Computed values

Compound, Symmetry, Case, measured, Functional, Surface energy σ [J/m^2]
TaNbAsP (100) surface, Imm2, film 11.8 angstroms in thickness, -, PET-MAD-S 1.6 (machine-learned potential), 2.50
InGaAlAs3 (11-20) surface, P3m1, film 8.3 angstroms in thickness, -, SevenNet-l3i5 (machine-learned potential), 0.50
ZrO2, Pca21, "(010) surface, 15.3 Å film", ZrO2 (phase not stated): mean surface energy 0.6 J/m², DFT (PBE), 1.59
ordered In0.5Al0.5P (100) surface, Pmn21, film 4.0 angstroms in thickness, -, r2SCAN meta-GGA, 0.65
WC-type niobium nitride (11-20) surface, -, film 4.4 angstroms in thickness, -, DFT (PBEsol), 3.24
β-sodium disulfide (11-20) surface, P63/mmc, film 8.9 angstroms in thickness, -, PET-MAD-S 1.6+D3(BJ) (machine-learned potential), 0.62
BVS4 (100) surface, I-4, film 5.1 angstroms in thickness, -, PET-MAD-S 1.6+D3(BJ) (machine-learned potential), 0.10
AlGaPAs (010) surface, Pmc21, film 13.6 angstroms in thickness, -, DFT (PBEsol), 0.62